[r²SCAN] trigonal Zn2SSe (space group P3m1, trigonal): formation energy from the elements = -0.90 eV atom⁻¹
[HSE06] hexagonal Sc3CoGa3Ge2 (space group P-62m, hexagonal), +1.5% strain applied along the [1-100] axis: mean atomic volume = 16.8 A^3/atom